crystal & symmetry & system & theory & remark & result \\
\hline
Hf0.5Zr0.5O2 in the polar orthorhombic Pca2_1 structure with S substituted on 1.56% of the anion sites & - & stress-free, one quasi-random Hf16Zr16O63S cell, single domain, axis 1 the long one and 3 along the polarization as counted from fluorite & PBEsol & not checked against measurements & piezoelectric charge constant d33 -2.6 pm/V; piezoelectric charge constant d31 -2.3 pm/V; piezoelectric charge constant d32 -2.5 pm/V; piezoelectric charge constant d15 -2.8 pm/V; piezoelectric charge constant d24 9.1 pm/V; d33,f (clamped film, along c) -4.14 pm/V \\
atomic chlorine on the Ni-terminated (100) surface of δ-Ni2Si (lattice axes b < a < c), precovered with 5.7 I atoms per nm² & - & 1.05 nm² cell & r²SCAN+rVV10//rev-vdW-DF2 & the same calculation in rev-vdW-DF2 missed its lab check on clean surfaces & binding energy to the surface (negative if bound) -3.45 eV; adsorption energy difference from the bare surface (positive if weaker) 0.24 eV \\
gas-phase ligand exchange SiH(N(CH3)2)3 + Al(CH3)3 → SiH(CH3)(N(CH3)2)2 + Al(N(CH3)2)(CH3)2 & - & - & ωB97X-D3(BJ) & - & activation entropy at 298 K and 1 bar relative to the separated reactants on the singlet surface -210.4 J/(mol K); zero-point energy correction to the activation enthalpy from separated reactants (singlet pathway) 14.1 kJ mol⁻¹ \\
thermal ALD of NiAl on Al-terminated NiAl(100) from Ni(Me-amd)2, then AlH3(N(CH3)3) & - & doses: 10 Pa for 2 s then 100 Pa for 10 s, with 5 s purges, Me-amd: N,N'-dimethylacetamidinate & a mean-field microkinetic model on rev-vdW-DF2 (worse than guessing on published processes) & this model missed its lab check; growth from the precursor alone may be false; the precursor already loosens a ligand as it lands; the model has no sink for the precursor's carbon, so any that stays limits growth; saturation is unsure, as dense layers rebuild the surface; by-products leave only because the model's crowding weakens their binding; unlimited, CVD-like growth from an endless supply of gas, off the film's composition, with solid C favoured; the amount may depend on the film's assumed reach; the co-reactant alone keeps depositing its own metal & net GPC (Al, 400 °C) 390000 atoms/nm²; net GPC (Ni, 400 °C) 32 atoms/nm² \\
N dangling bond bonded to two Si, close to the interface of Si3N4 on polar GaN faces & - & 2.5 Å into the amorphous Si3N4 from interface 2, the N face, (000-1), of GaN against Si3N4 & HSE06 & one site in one model; shallow levels aren't counted & stable defect charge at E_F − E_V = 0, with E_V that of GaN 1 e; stable charge state at the CBM of GaN -1 e \\
beta-silicon nitride & - & H_{N} defect, 2c (on the threefold axis) N site, charge -2, H relaxed off the site, like an interstitial beside a vacancy, no free-carrier scattering, 1e20 defects/cm³ & r²SCAN + T-matrix and Boltzmann transport & this method missed its lab check on dopants that give free carriers; the defect's scattering is probably a little low; this method makes the pure crystal's conductivity far too high & average phonon-defect scattering rate at 2 THz 1.2 ns⁻¹; average phonon-defect scattering rate at 3 THz 7.7 ns⁻¹; average phonon-defect scattering rate at 4 THz 20 ns⁻¹; average phonon-defect scattering rate at 6 THz 120 ns⁻¹; average phonon-defect scattering rate at 8 THz 140 ns⁻¹; average phonon-defect scattering rate at 12 THz 150 ns⁻¹ \\
Si-O cleavage by aqueous HF/H3PO4 in a Si(OSiH3)3-OSiH3 cluster representing SiO2 & - & 3 further explicit waters, etchant at 1 mol/L, its parts already together, associative path & ωB97M-V/SMD//B3LYP-D4 & this method missed its lab check & ΔG_RC relative to isolated reactants (T = 25 °C) 41.0 kJ mol⁻¹; Gibbs energy of activation for TS1 measured from the separated reactants (Si-F formation and H transfer, 25 °C) 70.3 kJ mol⁻¹; Gibbs free energy of the first intermediate (adduct) relative to the separated reactants at 25 °C 57.9 kJ mol⁻¹; ΔG‡(TS2, H transfer) measured from the separated reactants at 25 °C 59.2 kJ mol⁻¹; Gibbs free energy change from the separated reactants to the second intermediate, an adduct, at 25 °C 54.0 kJ mol⁻¹; G_rel of the 3rd TS (Si-O bond-breaking step, T = 25 °C, zero at isolated reactants) 55.6 kJ mol⁻¹ \\
Si0.5Ge0.5(100)-(2×1) with its dimer atoms each bearing one Cl & - & etch step Cl(g) → Cl (on the site's own Ge), with none of the surface's bonds parted, though Ge-Ge is stretched to 3.0 Å (the first reaction of Cl• near the Ge-Si dimer bond of (*Ge)2(*SiCl)GeCl), at a site where one Ge atom starts bonded to Cl at 2.16, Ge at 2.44, Ge at 2.45, Si at 2.47 Å, 1.22 nm² cell & r²SCAN+rVV10 & this method missed its lab check on barriers; another bond may react more easily; its electronic state is in doubt; one random arrangement of the alloy; semilocal DFT tends to lower or remove radicals' barriers; the etchant has already bound at the start; the saddle may be that of another motion; without the halogen atom's spin-orbit coupling & E_TS relative to the separated reactants -1.25 eV \\
Si(110), with one H on each top Si atom & - & etch step (*Si)(*SiH)2SiBr + H2O(g) → (*Si)(*SiH)SiBr(OH) + *SiH2 (H2O breaking the Si-Si chain bond), 1.25 nm² cell & transition-state theory on rev-vdW-DF2//r²SCAN+rVV10 & r2SCAN+rVV10 missed its lab check on barriers & log10 of the elementary-step rate per free surface site in s⁻¹ from the gas at p = 1 Torr and T = 25 °C -32.2; log10 of the elementary-step rate per free surface site in s⁻¹ from the gas at p = 1 Torr and T = 250 °C -17.4; log10 of the elementary-step rate per free surface site in s⁻¹ from the gas at p = 1 Torr and T = 600 °C -9.3; log10(k/s⁻¹) for barrier crossing from the adsorbed state at 25 °C -26.5; log10(k/s⁻¹) for barrier crossing from the adsorbed state at 250 °C -10.8 \\
w-aluminum nitride & - & Zr_{Al}–B_{Al} complex, charge -1, spin 1, about Cs symmetry, nucleus: Al with 4 N at 1.83 to 1.92 Å, 3.45 Å from the atom with the most spin, mean of 2 alike & PBEsol on HSE06 geometries & sensitive to the k-mesh & quadrupole coupling constant C_Q(²⁷Al) -5.58 MHz; Voronoi atomic spin population ρ 0.017 electrons \\
Ge-substituted InN (P63mc, In-site dopant fraction 6.25%, dopant concentration 2.0×10²¹ cm⁻³) & - & periodic array of neutral dopants, at the undoped r2SCAN lattice, no spin-orbit coupling & LAK on r²SCAN geometries & the same calculation in HSE06 missed its lab check & calculated ΔE_g (undoped host, same electron density, jellium background) -0.041 eV; absorption-edge blueshift for the pristine host with as many added electrons and a uniform compensating background 2.250 eV; optical mass m_opt with the donors replaced by host atoms and jellium at the same free-electron count 0.556 m0; unscreened Drude plasma energy with the dopants replaced by jellium at the same free-electron density 2.23 eV \\
Ti–O bond cleavage in Ti(OH)3-OTi(OH)3 (a cluster model of TiO2) by NH3 in aqueous solution & - & 3 further explicit waters, etchant at 1 mol/L, a path on which the metal first binds the new group & ωB97M-V/SMD//B3LYP-D4 & this method missed its lab check; the change with temperature is unreliable; B3LYP-D4 and ωB97M-V disagree, so the saddle may be misplaced; the metal has fewer neighbors than in many solids, so may react far more easily than its film; the metal may hold too few waters; ωB97M-V's barriers on metals are below measured ones; forms with a further bridge, which can be much lower, were left out & ΔG‡ at 80 °C (maximum rise in G from the reactants or any prior minimum) 45.1 kJ mol⁻¹; log10 k (Eyring, per bond, k in s⁻¹, 80 °C, 1 M etchant) 6.2 \\
hydroxylated bixbyite In2O3(111), with 3.4 bridging OH per nm² & - & reaction O-InMe2* + OH → O-InMe(OH)* + Me (ligand's substitution by a radical; following O-H* + InMe3 → O-InMe2* + CH4; the grafted In is bonded to one O and one OH of the surface), 1.78 nm² cell & r²SCAN+rVV10 & other bonds change too & d_In-O (new bond, final state) 2.06 Å \\
wurtzite-type GaN with calcium substituted on 16.7% and zirconium on 16.7% of the cation sites & - & (0001) film at -2% biaxial strain, one quasi-random Ga32Ca8Zr8N48 cell, lowest unconstrained path found for polarization reversal in 48 formula units & r²SCAN+rVV10 & - & cell volume per cation at the saddle point 25.77 Å3; axial ratio c/a of the saddle-point configuration 1.674; calculated band gap E_g (at the transition state) 1.8 eV \\
gas-phase dissociation Co(CO)2(NO)(NMe3)⁺ → Co(CO)(NO)(NMe3)⁺ + CO & - & - & ωB97M-V//ωB97X-D3(BJ) & not checked against measurements; far from the other functionals; spin-contaminated & ΔE of dissociation at 0 K 0.84 eV \\
the gas-phase dissociative electron attachment e⁻ + OsOF4 → OsF4⁻ + O & - & - & CCSD(T)//ωB97X-D3(BJ) & not checked against measurements; some of this molecule's thresholds have a large triples correction & 0 K thermochemical threshold energy 0.70 eV \\
hydroxylated monoclinic HfO2(-111), with 2.3 terminal OH and 2.3 bridging OH per nm² & - & band of the Hf-O stretch of OH bonded to Al and Hf (one mode per cell) at the reacting site after the step O-H* + AlEt3 → O-AlEt2* + C2H6, 1.3 nm² cell & PBEsol & not checked against measurements; the product may have lower forms; rough, from few k-points & IR intensity per cell summed over both in-plane directions 0.4 km/mol \\
bare Co(0001) slab & - & C atom (in C6H14N; bonded to H, N and 2 C; one of 2 alike) of the adsorbed product of the step SiH3(NiPr2) → SiH3* + NiPr2*, coverage 1.19 per nm² & r²SCAN ΔSCF on r²SCAN+rVV10 geometries & not checked against measurements; the product may have lower forms & core-level C 1s binding-energy shift (relative to C bonded to H, N and 2 C in gaseous SiH3(NiPr2), after adding the adsorbate-free surface's work function) -1.15 eV; initial-state part of the C 1s shift (relative to C bonded to H, N and 2 C in gaseous SiH3(NiPr2), after adding the adsorbate-free surface's work function) 1.38 eV; final-state (screening) part of the C 1s shift (relative to C bonded to H, N and 2 C in gaseous SiH3(NiPr2), after adding the adsorbate-free surface's work function) -2.53 eV \\
amorphous Ga2O3 (a-Ga2O3) & - & O atom (bonded to 3 Ga; 2.65 Å from the defect) at an O vacancy holding two H (charge 0; as two H on metals; the missing O was bonded to 3 Ga; nearest metals Ga at 1.6 Å, Ga at 2.0 Å, Ga at 2.1 Å, Ga at 3.0 Å and Ga at 3.6 Å) & r2SCAN & not checked against measurements; a learned potential made the glass; with the core hole its sign may differ & O 1s binding energy shift in the initial-state approximation, relative to the O mean in the pristine film 0.41 eV; initial-state oxygen 1s core-electron binding energy minus that of the same atom without the defect 0.09 eV \\
clean m-ZrO2(001) & - & surface Zr atom (bonded to 6 O, and to S of the adsorbate; 1.1 Å below the adsorbate-free surface's top heavy atom) beside reacted EtSH (split into C2H5S (on Zr) and H (on O)), coverage 0.93 per nm² & PBEsol ΔSCF on r²SCAN+rVV10 geometries & its lab check passed, but had no case like this; the surface is metastable, as it has a lower form; other products may be lower; less sure for a transition metal in a compound & ΔE_B(Zr 3d5/2) relative to the substrate line 0.12 eV \\
amorphous SiO2 on amorphous InGaZnO4 (model 2) & - & Cu on Ga's site with added H (charge -1; 3.7 Å into the amorphous InGaZnO4 from the interface; nearest its centre are Cu at 1.0 Å, H at 1.0 Å and O at 1.9 Å) in a stack & PBEsol on HSE06 geometries & atoms' shifts narrowly missed their lab check; one small model of the interface; includes a wider rearrangement of the stack; a lower structure may be missing & initial-state O 1s BE with the defect minus that without it, for one atom 3.4 Å from the defect center -0.16 eV; initial-state Ga 2p BE with the defect minus that without it, for one atom 3.5 Å from the defect center 0.18 eV; initial-state O 1s BE with the defect minus that without it, for one atom 3.7 Å from the defect center 0.18 eV; initial-state O 1s BE with the defect minus that without it, for one atom 3.9 Å from the defect center 0.32 eV; initial-state Ga 2p BE with the defect minus that without it, for one atom 3.9 Å from the defect center -0.06 eV \\
CHCHCCHC* dissociation to CHCHCCC* + H* on the CoSi2(110) surface exposing both Co and Si & - & - & rev-vdW-DF2 & this method missed its lab check & forward activation barrier from the adsorbed reactant 1.10 eV \\
molybdenite (molybdenum disulphide) & P63/mmc, No. 194 & H_{i}–Nb_{Mo} complex, 2H polytype, at the measured lattice, charge 0 & r2SCAN & such values missed their lab check, which had only other elements & initial-state S 2p core-level shift (CLS, binding-energy scale) from pristine bulk for one atom in the shell 3.9 Å from the defect center, higher in value of the shell's 2 site classes 0.03 eV; initial-state S 2p core-level binding-energy shift relative to the perfect crystal, averaged over 2 atoms 4.0 Å from the defect center 0.11 eV; initial-state Mo 3d core-level binding-energy shift relative to the perfect crystal, averaged over 2 atoms 4.3 Å from the defect center -0.16 eV \\
rutile SnO2 & P42/mnm & Al on Sn's site next to N on O's site, charge -1, spin 1/2, about C2v symmetry, nucleus: O with 3 Sn at 2.06 to 2.08 Å, 2.99 Å from the atom with the most spin, mean of 4 alike & PBEsol on HSE06 geometries & - & isotropic ¹⁷O HFCC -0.89 MHz; uniaxial hyperfine constant b of the oxygen-17 nucleus (A∥ = a + 2b) -2.47 MHz; ¹⁷O NQCC 6.35 MHz; Voronoi atomic spin population ρ 0.014 electrons \\
organosilicate glass (SiCOH) with CH3/Si = 1 (Si22C22O33H66 model) & - & reaction Si-CH3 + CH3OH → Si-OCH3 + CH4 of one molecule with one Si-CH3 bond, at one 1.86 Å bond picked as typical, with the attacked Si bonded to 2 O and 2 C, and the leaving C to 3 H and 1 Si at angles of 110°, 111° and 112° to the bond & PBE0-D3(BJ) on r²SCAN+rVV10 geometries & barely checked against measurements; the glass is a bond-switching model; probably about 0.2 eV too low, to judge by coupled cluster on molecules & transition-state energy relative to the gas-phase molecule and pristine glass 2.09 eV; activation energy E_a from the lowest-energy pre-reaction state at the bond 2.28 eV \\
a 2-atom Zn cluster on Ru(0001), with a full layer of H in fcc hollows & - & lowest flat-lying form & r²SCAN+rVV10 & - & r_min(Zn-Zn) within the cluster 2.40 Å; shortest distance to a surface H atom 2.03 Å; overall charge state of the cluster from Bader charge analysis 0.72 e; total Hirshfeld spin moment of the cluster 0.0 μ_B; cluster adhesion energy referenced to the unrelaxed gas-phase cluster in its supported shape (positive means bound) 2.24 eV \\
one Sc atom on free-standing monolayer 1H-WSe2 with two neighbouring empty Se columns & - & - & RPBE on r²SCAN+rVV10 geometries & the same calculation in r2SCAN+rVV10 missed its lab check & E_bind at the most favourable binding site, free-atom reference, positive when bound 4.22 eV; saddle-point energy for passing through, measured from the free-atom limit -2.93 eV; most favourable site energy, adatom on the perfect sheet taken as zero -3.31 eV; transition-state energy of through-layer migration, adatom on the pristine layer as reference -2.03 eV \\
zinc blende BeO & - & stress-free & r²SCAN+rVV10 & - & effective coordination number of Be 4.0; mean bond distance of Be to its bonded neighbours 1.641 Å; effective coordination number of O 4.0; mean bond distance of O to its bonded neighbours 1.641 Å \\
bare GaN(10-10) & - & band of the antisymmetric Ga-N stretch of N bonded to three Ga and Mo (the highest in wavenumber of 3 such; one mode per cell) at the reacting site after the step MoO2Cl2 → MoO2Cl* + Cl*, 1.0 nm² cell & r²SCAN+rVV10 & not checked against measurements; the product may have lower forms & I_IR per cell (E ⊥ surface) 0.4 km/mol \\
an uncharged 180° domain wall in an SnS-type monolayer of PbGeTe2 (Ge and Te above, Pb and Te below) & - & started between two rows, two walls per 10 cells & PBEsol & not checked against measurements; the wall may be at a saddle, and functionals differ widely & wall line energy γ_DW (negative values indicate a preference for stripes) 27.76 meV/Å; wall width w from the largest gradient between rows 6.5 Å; maximum polar displacement within a domain as a fraction of the single-domain value 0.99 \\
V_O + H near the interface of a-La2O3 on a-SiO2 & - & 0.5 Å into the amorphous La2O3 from interface 1 & TASK & one site in one model; a metastable level in HSE06; includes a wider rearrangement of the stack; the same calculation in HSE06 missed its lab check & E(0/-1) − E_V, with E_V of amorphous La2O3 2.75 eV \\
adsorbate-free Ir(111) surface & - & ordered monolayer of the thiol C12H23F3S (R-SH → RS* + ½ H2, R = 12,12,12-trifluorododecyl), 3.14 molecules per nm², 1 per cell & BEEF-vdW on rev-vdW-DF2 geometries & not checked against measurements & bare-substrate work function 5.72 eV \\